Calculated properties

Compound & Case & Theory & Electronic density of states near the Fermi level (within about 0.2 eV) [states/eV per atom] & Degree of spin polarisation around EF [%] & Maximum site-projected spin moment [Bohr magnetons] \\
\hline
Cu3Au-type Ni3Mn(111) & 8.1 Å slab & PBE & 1.150 & -12.86 & 3.487 \\